DFT results

r²SCAN gives Bi3 Mn1 Pd12 (P4/mmm, No. 123) a compression modulus of 146 GPa.
r2SCAN+rVV10 predicts that Li1 O6 Ta1 Te1 (R3, No. 146) has a compression modulus of 126 GPa.
r²SCAN gives Ba1 Ga2 Ir2 (Fddd, No. 70) a compression modulus of 94 GPa.
r²SCAN gives N2 Sr1 Ta1 (R-3m, No. 166) a compression modulus of 197 GPa.